Computed values

Task: estimate the r2SCAN+rVV10 on rescaled rev-vdW-DF2 geometries result for Sn in place of one Ti atom 1.1 Å below the Si/Ti-terminated Ti5Si3(0001) surface (remark: the same calculation in rev-vdW-DF2 missed its lab check on pure metals; the slab may have a lower magnetic state; metastable, as a structure with a displaced host atom lies over 1 eV lower).
Answer: substitution energy (Sn taken from solid α-Sn, Ti returned to solid Ti) 2.33 eV and segregation energy (from the like site 3.8 Å deep, negative if this site is favored) -0.56 eV

Task: estimate the r2SCAN+rVV10 result for sphalerite-type AlN with Li and Ta occupying 4.17% and 4.17% of the cation sublattice, respectively (0 GPa, Al$_{44}$Li$_2$Ta$_2$N$_{48}$ quasirandom supercell, single configuration).
Answer: effective coordination number of Al 3.9, mean bond length of Al 1.890 Å, effective coordination number of Ta 4.0, mean bond length of Ta 1.936 Å, effective coordination number of Li 3.7 and mean bond length of Li 2.015 Å

Q: What does r2SCAN+rVV10 give for the ligand transfer F* + TiCl4 → Cl* + TiFCl3, which hands Cl to a top Zr atom (originally bonded to 5 F and 3 O; already with 1 Cl in place of as many F) on fluorinated (-111) surface of monoclinic ZrO$_2$ with 18.0 F atoms per nm² (periodic surface cell, 1.33 nm² in area) (remark: not checked against measurements; the starting surface has a lower form; the surface is metastable, as it has a lower form)?
A: The adsorption energy before reaction (negative if bound) is -0.50 eV and the reaction energy (from the separated reactants to the adsorbed products, before desorption) is -0.31 eV.

Q: What does r2SCAN on HSE06 geometries give for a pair made of C on a lattice site and N on a lattice site (C$_{Ge}$–N$_{Ge}$) in germanium (at the measured lattice, charge -2, spin 1/2, about C1 symmetry, nucleus: C with 1 N at 1.24 Å and 2 Ge at 2.05 to 2.10 Å, part of the defect, 4.3 Å from the atom with the most spin) (remark: probably depends on the cell's size)?
A: The net spin on the atom (in its Voronoi cell) is 0.003 electrons.

Task: estimate the LC-ωPBE-D3(BJ)/SMD//B3LYP-D4 result for the aqueous cleavage of the Ge-Si bond of GeH3-SiH3 (a cluster model of SiGe) by water (helped by NH3) (3 further explicit waters, etchant at 1 mol/L, direct path with no adduct) (remark: this method missed its lab check).
Answer: Gibbs energy of the reactant complex relative to the separated reactants (25 °C) 27.6 kJ/mol, Gibbs energy of the intermediate relative to the separated reactants (with the bond broken and a new group on the center, 25 °C) 147.8 kJ/mol, Gibbs energy of the second transition state relative to the separated reactants (H transfer, 25 °C) 151.7 kJ/mol and Gibbs energy of the product complex relative to the separated reactants (25 °C) 29.3 kJ/mol

Task: estimate the one-shot HSE06 on r2SCAN+rVV10 orbitals and geometries result for an m-HfO$_2$ (-111) slab in vacuum (P21/c, 6 cation layers) (2 La_Hf and 1 V_O in a bare 2×1 cell of 87 Å², dopants in the first subsurface cation layer) (remark: the same calculation in r2SCAN+rVV10 missed its lab check).
Answer: segregation energy from the film's middle (negative if favorable) -0.175 eV per La

Task: estimate the r²SCAN result for decohesion between adjacent (100) planes in aluminum nitride (space group F-43m, no. 216) (stepped fracture surface, lateral cell size 6.18 Å by 6.18 Å) (remark: not checked against measurements; may depend on the slab's thickness).
Answer: relaxed work of separation (both faces together, for the lowest structure found in r2SCAN) 7.96 J/m²

Q: What does harmonic transition-state theory on optB88-vdW//rev-vdW-DF2 give for the reaction Ru(dmbd)(CO)3* → Ru(CH3C(CH)C(CH2)CH3)(CO)3* + H* on Ru(10-15) precovered with 11.8 H per nm² (1.69 nm² cell, dmbd: 2,3-dimethylbutadiene) (remark: the same calculation in rev-vdW-DF2 missed its lab check on clean surfaces' barriers; may be too fast, as any rise to the separated fragments isn't counted)?
A: The log10 of the reaction probability per collision from the gas (300 °C, if the layer doesn't block it) is 0.0.